DD-PBE0 on HSE06 geometries gives N on O's site next to Sc on Hf's site in HfO2 [Pca21] (charge +3, spin 1/2, on the O site with 3 Hf at a mean 2.10 Å, about C1 symmetry, nucleus: Sc with 6 O at 1.96 to 2.27 Å and 1 N at 2.29 Å, part of the defect, 2.29 Å from the atom with the most spin) (remark: not checked against measurements; the electron may be partly the host's own) a ⁴⁵Sc quadrupolar coupling constant C<sub>Q</sub> of -32.8 MHz.